* diamond cubic silicon in Fd-3m, In-Au pair (InSi–AuSi), charge +1, spin 1/2, about Cs symmetry, nucleus: Si with 3 Si at 2.34 to 2.35 Å and 1 Au at 2.40 Å, with the most spin: DD-PBE0 on HSE06 geometries N↑ − N↓ in the atom's Voronoi cell 0.178 electrons
* corundum (aluminum oxide), Co in an interstitial position (Co_i), charge 0, spin 1/2, about C1 symmetry, nucleus: Co with 4 O at 1.91 to 2.24 Å and 1 Al at 2.07 Å, part of the defect and with the most spin: r²SCAN on HSE06 geometries (remark: this charge is never the stable one) N↑ − N↓ in the atom's Voronoi cell 1.091 electrons
* gaseous AlCl2(NHMe), name: dichloro(methylamido)aluminium: G0W0@ωB97X-D3(BJ)//ωB97X-D3(BJ) (remark: not checked against measurements) binding energy of occupied level 8, counted from the highest, with levels of like energy grouped 14.5 eV, binding energy of occupied level 9, counted from the highest, with levels of like energy grouped 15.3 eV, binding energy of occupied level 10, counted from the highest, with levels of like energy grouped 15.4 eV, binding energy of occupied level 11, counted from the highest, with levels of like energy grouped 16.9 eV, binding energy of occupied level 12, counted from the highest, with levels of like energy grouped 22.1 eV, binding energy of occupied level 13, counted from the highest, with levels of like energy grouped 25.1 eV
* the product complex of the gas-phase ligand exchange TaH(CH3O)4 + AlH3 → TaH2(CH3O)3 + AlH2(CH3O), singlet: ωB97X-D3(BJ) r_Ta–O (bond cleaved in the reaction) 2.16 Å, Ta-O Mayer bond order (bond broken by the reaction) 0.46, r_Al–H (bond cleaved in the reaction) 3.21 Å, Al-H Mayer bond order (bond broken by the reaction) 0.00, r_Ta–H (bond formed during the reaction) 1.78 Å, Ta-H Mayer bond order (bond formed by the reaction) 0.98
* clean anatase TiO2 (101) surface, reaction SiH2Cl2 → SiH2Cl* + Cl* (dissociative adsorption), 1.16 nm² cell: transition-state theory on rev-vdW-DF2//r²SCAN+rVV10 (remark: r2SCAN+rVV10 missed its lab check on barriers; other bonds change too) log10 of the reaction rate per free site (s⁻¹) from the gas phase at 1 Torr and 200 °C 4.1, log10 of the reaction rate per free site (s⁻¹) from the gas phase at 1 Torr and 300 °C 3.6, log10 of the reaction rate per free site (s⁻¹) from the gas phase at 1 Torr and 400 °C 3.3, decadic logarithm of the unimolecular rate constant (s⁻¹) for reaction of the adsorbed complex at 100 °C 8.6, decadic logarithm of the unimolecular rate constant (s⁻¹) for reaction of the adsorbed complex at 200 °C 9.4, decadic logarithm of the unimolecular rate constant (s⁻¹) for reaction of the adsorbed complex at 300 °C 9.9
* restructured bare β-Si3N4(0001) surface, one impact of a neutral 25 eV Br atom, incident along the normal, aimed at a point 0.1 Å from the highest Si atom, on a line that passes 0.10 Å from Si 0.6 Å below the top and 1.66 Å from N at the top, slab at 0 K, depths below the host's highest atom, negative above it: r²SCAN molecular dynamics (remark: one trajectory, not a mean) projectile KE after 1.2 fs 25.21 eV, projectile KE after 9.2 fs 25.38 eV, projectile KE after 17.2 fs 25.54 eV, projectile KE after 25.3 fs 23.54 eV, projectile KE after 32.4 fs 11.60 eV, projectile KE after 36.4 fs 4.92 eV
* amorphous ternary oxide containing indium and zinc in a mole ratio of 1 to 5, O atom (of a hydroxyl; neighbours Zn at 2.01 Å (which has 4 O), Zn at 2.06 Å (4 O), In at 2.17 Å (5 O); H at 0.999 Å; 1.0 Å from the defect) at an O vacancy holding two H (charge +2; as one H on metal and a hydroxyl; the missing O was bonded to 4 Zn; nearest metals Zn at 1.9 Å, Zn at 2.0 Å, Zn at 2.2 Å, Zn at 2.4 Å and Zn at 2.7 Å): LAK ΔSCF on r²SCAN geometries (remark: a learned potential made the glass; without the cell's charged background, about 0.2 eV higher per unit of positive charge) ΔBE(O 1s) relative to the O mean in the defect-free film 1.64 eV
* Al(CH3)2Cl* → Al(CH3)Cl* + CH3* on Al/Rh-terminated RhAl(110) with 15.8 Rh/nm² preadsorbed, 1.01 nm² cell: harmonic transition-state theory on optB88-vdW//rev-vdW-DF2 (remark: the same calculation in rev-vdW-DF2 missed its lab check on clean surfaces' barriers; an adsorbed state may be short-lived; it may split as it lands; no saddle, as the path falls straight to the products; may be too fast, as any rise to the separated fragments isn't counted) decadic logarithm of the forward rate coefficient in s⁻¹ at 200 °C 13.0, decadic logarithm of the forward rate coefficient in s⁻¹ at 300 °C 12.9, decadic logarithm of the forward rate coefficient in s⁻¹ at 400 °C 12.8
* clean Mo(110) surface, band of the antisymmetric deformation of CH3 bonded to three Mo (mixed with the umbrella of CH3 bonded to three Mo; the lower in wavenumber of 2 such; one mode per cell) at the reacting site after the step AlMe2(OiPr) → AlMe(OiPr)* + Me*, 1.1 nm² cell: r²SCAN+rVV10 (remark: not checked against measurements; the product may have lower forms) surface-normal component of the infrared intensity per cell 2.2 km/mol
* amorphous Ga2O3, Ga atom (bonded to 5 O at 1.86 to 2.19 Å), defect-free, quenched sample 6: LAK on r²SCAN geometries (remark: such values missed their lab check; a learned potential made the glass) gallium-71 quadrupolar coupling C_Q 9.4 MHz
* alpha-quartz germania, Al-Al pair (AlGe–AlGe), charge -1, spin 1/2, about C1 symmetry, nucleus: Al with 4 O at 1.72 to 1.83 Å, part of the defect, 1.83 Å from the atom with the most spin, mean of 2 alike: r²SCAN on HSE06 geometries (remark: the isotropic part lacks core polarization) ²⁷Al isotropic hyperfine coupling constant -26.2 MHz, ²⁷Al anisotropic hyperfine constant b (A∥ = a + 2b) 1.02 MHz
* reaction Rh(acac)(CO)2* + O* → Rh(acac)(CO)* + CO2* on Rh(100), acac: acetylacetonate: harmonic transition-state theory on RPBE//rev-vdW-DF2 log10 k_fwd (s⁻¹ per site, unit coverages) at 200 °C -1.4, log10 k_fwd (s⁻¹ per site, unit coverages) at 300 °C 1.3, log10 k_fwd (s⁻¹ per site, unit coverages) at 400 °C 3.1, log10 k_b (s⁻¹ per site, unit coverages) at 300 °C 7.0